First-principles data

We ran PBEsol+DMFT on rhombohedral PdPt2Si4 (palladium platinum silicide) (space group R-3m, no. 166) (-0.8% biaxial strain parallel to (0001)) and found that its maximum long-time d-shell magnetic moment in the paramagnetic phase is 0.006 μB, its largest unscreened (instantaneous) d-shell local moment is 0.772 μB and its quasi-particle mass in units of the bare band mass is 1.004.